Calculated properties

At the r²SCAN+U+rVV10 level, tetragonal MnCuK<sub>2</sub>Cl<sub>6</sub> [No. 128] shows a ΔE<sub>f</sub> of -1.63 eV atom⁻¹.

According to r²SCAN, orthorhombic CdNaCsO<sub>2</sub> [No. 62] has a ΔE<sub>f</sub> of -1.28 eV atom⁻¹.

At the r²SCAN level, Na3LuSb2 [P42/nmc] shows a ΔE<sub>f</sub> of -0.73 eV atom⁻¹.

At the r²SCAN+U level, monoclinic Co<sub>2</sub>BaO<sub>4</sub> [No. 4] shows a ΔE<sub>f</sub> of -1.71 eV atom⁻¹.

At the r²SCAN+rVV10 level, tetragonal MgP<sub>2</sub>O<sub>4</sub>F<sub>4</sub> [No. 82] shows a ΔE<sub>f</sub> of -2.79 eV atom⁻¹.

At the r²SCAN level, Cu2CoMnS4 [I-4] shows a ΔE<sub>f</sub> of -0.54 eV atom⁻¹.

According to r²SCAN, PbSb2Te4 [R-3m] has a ΔE<sub>f</sub> of -0.23 eV atom⁻¹.

According to r²SCAN0, Cs2CaMgF6 [Fm-3m] has a ΔE<sub>f</sub> of -3.69 eV atom⁻¹.

According to r²SCAN+rVV10, orthorhombic Mo<sub>2</sub>NbCsS<sub>6</sub> [No. 38] has a ΔE<sub>f</sub> of -1.21 eV atom⁻¹.

At the r²SCAN+U level, orthorhombic CoMgO<sub>2</sub> [No. 33] shows a ΔE<sub>f</sub> of -2.08 eV atom⁻¹.

At the r²SCAN level, tetragonal Sn<sub>4</sub>FeMn [No. 125] shows a ΔE<sub>f</sub> of 0.07 eV atom⁻¹.

According to HSE, rhombohedral AcNaFr<sub>2</sub>Cl<sub>6</sub> [No. 148] has a ΔE<sub>f</sub> of -2.29 eV atom⁻¹.

At the r²SCAN+rVV10 level, hexagonal BiBaRb [No. 194] shows a ΔE<sub>f</sub> of -0.93 eV atom⁻¹.

At the r²SCAN+U+rVV10 level, Tl2CoCl4 [Pnma] shows a ΔE<sub>f</sub> of -1.11 eV atom⁻¹.

According to r²SCAN+D4, triclinic Si<sub>3</sub>H<sub>3</sub>N<sub>2</sub>Cl<sub>7</sub> [No. 1] has a ΔE<sub>f</sub> of -1.13 eV atom⁻¹.

According to r²SCAN, monoclinic SnRuCe [No. 12] has a ΔE<sub>f</sub> of -0.70 eV atom⁻¹.